[harmonic transition-state theory on rev-vdW-DF2] the reaction SiCl3CH3* → CH3* + SiCl3* on Si/Ti-terminated C54-TiSi2(131) (axes a < b < c) (remark: this method missed its lab check on barriers; the path may rise further; only an estimate, as no saddle converged; further bonds break past the saddle): log10 of the forward rate constant in s⁻¹ (200 °C) = 5.4, log10 of the forward rate constant in s⁻¹ (300 °C) = 6.5, log10 of the forward rate constant in s⁻¹ (400 °C) = 7.2, log10 of the backward rate constant in s⁻¹ (300 °C, per site at unit coverages) = -2.1, log10 of the reaction probability per collision from the gas (300 °C) = -1.8
[harmonic transition-state theory on r2SCAN+rVV10//rev-vdW-DF2] reaction Ru(cymene)(tmm)* → Ru(cymene)* + tmm* on Ru(0001) precovered with 7.5 NH per nm², 1.59 nm² cell, cymene: p-cymene, tmm: trimethylenemethane (remark: the same calculation in rev-vdW-DF2 missed its lab check on clean surfaces' barriers; the layer has a lower arrangement that the search missed; the layer rearranges into a lower form than its reference; only an estimate, as no saddle converged; may be too fast, as any rise to the separated fragments isn't counted): log10 of the forward rate constant in s⁻¹ (200 °C) = -15.2, log10 of the forward rate constant in s⁻¹ (300 °C) = -10.6, log10 of the forward rate constant in s⁻¹ (400 °C) = -7.3, log10 of the reaction probability per collision from the gas (300 °C, if the layer doesn't block it) = -18.9
[harmonic transition-state theory on optB88-vdW//rev-vdW-DF2] splitting of surface-bound SiH₃Cl into adsorbed SiH₃ and one chlorine adatom on the silicon-terminated (112) face of tetragonal WSi₂ precovered with 16.9 fluorine atoms per square nanometer, 1.24 nm² surface supercell (remark: the same calculation in rev-vdW-DF2 missed its lab check on clean surfaces' barriers; the surface itself rearranges; the layer has a lower arrangement that the search missed; the layer rearranges into a higher form than its reference, and a lower one may exist; may include a further rebuilding of the surface): log10 of the forward rate constant in s⁻¹ (200 °C) = -31.8, log10 of the forward rate constant in s⁻¹ (300 °C) = -24.3, log10 of the forward rate constant in s⁻¹ (400 °C) = -19.0
[harmonic transition-state theory on RPBE//rev-vdW-DF2] dissociation of adsorbed CH₃CH(CH₃)NCHCHNC(CH₃)CH₃ into adsorbed CH₃CH(CH₃)NCHCHNC(CH₂)CH₃ and H on Ni/Si-terminated NiSi(010) (b < a < c setting) (remark: may include a sideways shift of the top layer, which this method favours): log10 of the forward rate constant in s⁻¹ (200 °C) = 3.8, log10 of the forward rate constant in s⁻¹ (300 °C) = 5.4, log10 of the forward rate constant in s⁻¹ (400 °C) = 6.6, log10 of the backward rate constant in s⁻¹ (300 °C, per site at unit coverages) = 0.2